Calculated properties

| compound | case | functional | remark | energy of the saddle point relative to the starting site (without zero-point energy) [eV] |
|---|---|---|---|---|
| F diffusion from a deeper to a shallower site at Si/Ti-terminated TiSi(210) | axes b < c < a, the most weakly bound atom of an adsorbed layer of 10.3 F atoms/nm² (10 per cell), with the others left on the surface, from its most stable site 2.15 to 4.3 Å deep to that up to 2.15 Å deep | BEEF-vdW on rescaled rev-vdW-DF2 geometries | not checked against measurements; not the effective barrier, as the route passes a lower minimum that would trap the atom | 0.77 |